First-principles data

We ran RS-DDH on KSrRhF<sub>6</sub> (P312) (under biaxial strain of +1.5% in the (11-20) plane, other dimensions fixed) and found that its theoretical minimum direct band gap is 7.394 eV.
When ZrNbZn<sub>6</sub> (P4/mmm) is calculated with GAM, the V/N is 16.4 Å³ per atom.